Calculated properties

3L GaSe (AbbA/BaaB/AbbA), sites lettered from the bottom, anions in capitals by rev-vdW-DF2 (remark: not checked against measurements; sensitive to the choice of valence shells) -> interlayer binding energy (per interface) 15.47 meV/Å²
few-layer MoS$_{2}$ with 4 layers stacked as AbA–CaC–AbA–BcB, sites lettered from the bottom, anions in capitals by optB86b-vdW (remark: not checked against measurements; this method probably binds layers somewhat too strongly) -> interlayer binding energy (per interface) 25.21 meV/Å²
stack of α-In2Se3-type Ga2Se3 (fourfold side down), α-In2Se3-type Ga2Se3 (fourfold side up) and α-In2Se3-type Ga2Se3 (fourfold side down) (bottom to top) in AbBcA BaCcB CaAbC stacking, sites lettered from the bottom, anions in capitals by rev-vdW-DF2 (remark: not checked against measurements; sensitive to the choice of valence shells) -> interlayer binding energy (per interface) 16.70 meV/Å²
antiparallel bilayer of GaSe-type GaTe sliding from AbbA BaaB to AbbA CbbC stacking, sites lettered from the bottom, anions in capitals by LDA (remark: not checked against measurements; the LDA lacks long-range dispersion) -> interlayer binding energy (in AbbA CbbC stacking) 10.05 meV/Å²
a bilayer of GaSe-type GaInSe2 (Se-Ga-In-Se from the bottom) sliding from AbbA BaaB to AbbA CbbC stacking, sites lettered from the bottom, anions in capitals by LDA (remark: not checked against measurements; the LDA lacks long-range dispersion) -> interlayer binding energy (in AbbA CbbC stacking) 9.61 meV/Å²
parallel bilayer van der Waals heterostructure of MgCl$_{2}$ on ZrS$_{2}$ undergoing interlayer sliding from AbC AbC to AbC BcA, sites lettered from the bottom, anions in capitals, strained to a common lattice by LDA (remark: not checked against measurements; the LDA lacks long-range dispersion) -> interlayer binding energy (in AbC AbC stacking) 8.55 meV/Å²
an antiparallel bilayer of GaSe-type InTe sliding from AbbA BaaB to AbbA CbbC stacking, sites lettered from the bottom, anions in capitals by LDA (remark: not checked against measurements; the LDA lacks long-range dispersion) -> interlayer binding energy (in AbbA CbbC stacking) 11.26 meV/Å²
3-layer stack of H-MoTe2 in AbA BcB CaC stacking, sites lettered from the bottom, anions in capitals by optB86b-vdW (remark: not checked against measurements; sensitive to the choice of valence shells) -> interlayer binding energy (per interface) 24.83 meV/Å²
stack of two identically oriented BN monolayers gliding from the Ab Bc to the Ab Ca arrangement, sites lettered from the bottom, anions in capitals by rev-vdW-DF2 (remark: not checked against measurements; this method probably binds layers somewhat too strongly) -> interlayer binding energy 20.06 meV/Å², sliding barrier 4.18 meV per unit cell, sliding barrier per area 0.766 meV/Å²
MoSe$_{2}$ monolayer supported on a polar α-In$_{2}$Se$_{3}$-like Ga$_{2}$Se$_{3}$ monolayer, 2×2 on √3×√3 cells, rotated by 30°, the polar layer strained to fit, the polar layer's dipole away from MoSe2, which lies on its sixfold side by rev-vdW-DF2 (remark: not checked against measurements; sensitive to the choice of valence shells) -> interlayer binding energy 16.68 meV/Å², interlayer spacing between the facing atomic planes 3.390 Å